Computed values

## cyclo[CCHCHCHCHCH]* -> CHCHCHCHCHC* on Al/Ru-terminated RuAl(110)
r2SCAN+rVV10//rev-vdW-DF2 results
remark: not checked against measurements; the slab's lower magnetic state isn't used
ΔE_r (each adsorbed species calculated separately): -0.21 eV

## SiO2(101) (α-cristobalite, 4.9 single silanols/nm²), reaction Mg-O-H* + Sn(NMe2)4 → Mg-O-Sn(NMe2)3* + HNMe2 (next cycle's ligand exchange; following O-H* + MgCp2 → O-Mg(C5H5)* + CpH and then O-Mg(C5H5)* + H2O → O-Mg(OH)* + CpH; the grafted Mg is bonded to two O and one OH of the surface), 1.63 nm² cell
r2SCAN+rVV10 results
remark: not checked against measurements; the reference surface relaxed to a lower form; the starting fragment isn't quite the equation's
E_rxn (non-interacting reactants to non-interacting products): -1.55 eV
reaction energy from isolated reactants to adsorbed products (before desorption): -2.63 eV
energy change on desorption of the product molecule (adsorbed → gas): 1.08 eV

## the reaction AlI3* → AlI2* + I* on Al-terminated Ni2Al3(10-11)
optB88-vdW//rev-vdW-DF2 results
remark: this method puts whole depositions too far uphill
ΔE_r (each adsorbed species calculated separately): -0.08 eV

## CH2CHCC* + O* -> CHCHCC* + OH* on Rh (100)
RPBE//rev-vdW-DF2 results
remark: not checked against measurements
ΔE_r (each adsorbed species calculated separately): -0.14 eV

## decomposition of surface-bound OCFO to surface-bound CFO and oxygen adatom on Ir(100)
rev-vdW-DF2 results
remark: not checked against measurements
ΔE_r (each adsorbed species calculated separately): 0.04 eV

## dissociation of adsorbed N2H4 into 2 adsorbed NH2 on Mo(321) with 3.0 preadsorbed (CH3)3CN per nm², 1.67 nm² cell
RPBE//rev-vdW-DF2 results
remark: not checked against measurements; the layer has a lower arrangement that the search missed; the search may have missed a lower arrangement of the layer
ΔE_r (each adsorbed species calculated separately): -3.38 eV

## H atom transfer from adsorbed CH3CH(CH3)NH2 to the Al-terminated NiAl(100) surface, leaving CH3CH(CH3)NH*
r2SCAN+rVV10//rev-vdW-DF2 results
remark: not checked against measurements
ΔE_r (each adsorbed species calculated separately): -1.02 eV

## Pt(CH3)2(CO)2(ads) → Pt(CH3)(CO)2(ads) + CH3(ads) on Pt(111)
RPBE//rev-vdW-DF2 results
remark: this method puts whole depositions too far uphill; a ligand is bound by another atom than usual
ΔE_r (each adsorbed species calculated separately): -0.17 eV